MgHfZrIn (Pmma), 1 + 1 superlattice
functional: r2SCAN
electronic density of states near the Fermi level (within about 0.4 eV): 0.779 states/eV per atom